Computed values

optB86b-vdW run on SrSe2 in P6_3/mmc, no. 194 finished: volume = 35.0 Å³/atom